DFT results

Formula  Case  Theory  Remark  Result
pristine α-Al<sub>2</sub>O<sub>3</sub>(0001)  surface Al atom (bonded to 5 O; 1.5 Å below the adsorbate-free surface's top heavy atom) beside intact adsorbed dicobalt hexacarbonyl tert-butylacetylene, adsorption density 0.73 nm⁻²  r2SCAN ΔSCF on r2SCAN+rVV10 geometries  its lab check passed, but had no case like this; a bond of the surface opens  core-level Al 2p3/2 binding-energy shift (relative to the substrate's own line) 0.07 eV; initial-state part of the Al 2p3/2 shift (relative to the substrate's own line) -0.01 eV; final-state (screening) part of the Al 2p3/2 shift (relative to the substrate's own line) 0.08 eV
bare β-Si3N4(0001)  Al atom (in C4H10AlO; bonded to O and C, and to 3 N of the surface) of the adsorbed product of the step AlMe2(OiPr) → AlMe(OiPr)* + Me*, coverage 0.67 per nm²  HSE06 ΔSCF on r2SCAN+rVV10 geometries  not checked against measurements; the surface is metastable, as it has a lower form; the product may have lower forms  core-level Al 2p3/2 binding-energy shift (relative to Al bonded to O and 2 C in gaseous AlMe2(OiPr)) 0.42 eV
bare Cu(111) surface  Al atom (in C2H6Al; bonded to 2 C, and to 3 Cu of the surface) of the adsorbed product of the step AlMe3 → AlMe2* + Me*, adsorption density 1.14 nm⁻²  PBEsol ΔSCF on r2SCAN+rVV10 geometries  not checked against measurements; the product may have lower forms  core-level Al 2p3/2 binding-energy shift (relative to Al bonded to 3 C in gaseous AlMe3, after adding the adsorbate-free surface's work function) -1.99 eV
bare α-quartz SiO2(0001), closed by siloxane bridges  Al atom (bonded to 2 C and Cl, and to O of the surface) of intact adsorbed AlMe2Cl, coverage 0.70 per nm²  PBEsol ΔSCF on r2SCAN+rVV10 geometries  not checked against measurements  core-level Al 2p3/2 binding-energy shift (relative to Al bonded to 2 C and Cl in gaseous AlMe2Cl) -1.48 eV
Ru(0001), with a full layer of H in fcc hollows  Al atom (bonded to C and 2 Cl, and to Ru of the surface) of intact adsorbed AlMeCl2, coverage 0.99 per nm²  r2SCAN ΔSCF on r2SCAN+rVV10 geometries  not checked against measurements  core-level Al 2p3/2 binding-energy shift (relative to Al bonded to C and 2 Cl in gaseous AlMeCl2, after adding the adsorbate-free surface's work function) -3.31 eV; initial-state part of the Al 2p3/2 shift (relative to Al bonded to C and 2 Cl in gaseous AlMeCl2, after adding the adsorbate-free surface's work function) -0.85 eV; final-state (screening) part of the Al 2p3/2 shift (relative to Al bonded to C and 2 Cl in gaseous AlMeCl2, after adding the adsorbate-free surface's work function) -2.46 eV
AlN(0001), with three F for every four top Al atoms  surface Al atom (bonded to 3 N; 1.9 Å below the adsorbate-free surface's top heavy atom) beside intact adsorbed InMe3, coverage 1.00 per nm²  r2SCAN ΔSCF on r2SCAN+rVV10 geometries  its lab check passed, but had no case like this; the slab has an unscreened polarization field; partly dissociated, with a bond stretched by over 18%; the slab's own field lowers the top's lines by roughly 0.55 eV against the substrate's; at best metastable, as a reacted form is lower; a bond of the surface opens  core-level Al 2p3/2 binding-energy shift (relative to the substrate's own line) 0.59 eV; initial-state part of the Al 2p3/2 shift (relative to the substrate's own line) 0.56 eV
germanium (100) surface (2×1) whose dimers each carry one hydrogen atom and one OH group, with all the groups on the same side of the row  Al atom (in C2H6Al; bonded to 2 C, and to 2 O of the surface) of the adsorbed product of the step O-H* + AlMe3 → O-AlMe2* + CH4, adsorption density 0.78 nm⁻²  HSE06 ΔSCF on r2SCAN+rVV10 geometries  not checked against measurements; the product may have lower forms  core-level Al 2p3/2 binding-energy shift (relative to Al bonded to 3 C in gaseous AlMe3) -2.04 eV
bare Ta(110) surface  Al atom (in C5H12AlO; bonded to O and 2 C, and to 2 Ta of the surface) of reacted AlMe2(OiPr) (split into C5H12AlO (on Ta) and H (on Ta)), adsorption density 0.81 nm⁻²  r2SCAN ΔSCF on r2SCAN+rVV10 geometries  not checked against measurements; other products may be lower  core-level Al 2p3/2 binding-energy shift (relative to Al bonded to O and 2 C in gaseous AlMe2(OiPr), after adding the adsorbate-free surface's work function) -1.69 eV; initial-state part of the Al 2p3/2 shift (relative to Al bonded to O and 2 C in gaseous AlMe2(OiPr), after adding the adsorbate-free surface's work function) 1.34 eV; final-state (screening) part of the Al 2p3/2 shift (relative to Al bonded to O and 2 C in gaseous AlMe2(OiPr), after adding the adsorbate-free surface's work function) -3.03 eV